Calculated properties

We ran r²SCAN molecular dynamics on the recoil ejection of F from the surface of monoclinic HfO₂(1̄11), OH-terminated with 2.3 terminal and 2.3 bridging groups per nm², where F substitutes for OH at 3.1 per nm² (F sitting 1.11 Å below the top atom, 2-fold coordinated to substrate Hf, one run after a 8.337 eV kick straight out along the normal, lateral cell area 1.31 nm², 0 K) (remark: the fragment may still share charge with the slab where its flight was stopped) and found that its magnetic moment within the F's atomic spheres (at 5.99 fs) is 0.00 μB, its magnetic moment within the F's atomic spheres (at 12.68 fs) is 0.00 μB, its magnetic moment within the F's atomic spheres (at 19.1 fs) is 0.00 μB, its magnetic moment within the F's atomic spheres (at 27.88 fs) is 0.00 μB, its magnetic moment within the F's atomic spheres (at 36.88 fs) is 0.00 μB and its magnetic moment within the F's atomic spheres (at 47.38 fs) is 0.27 μB.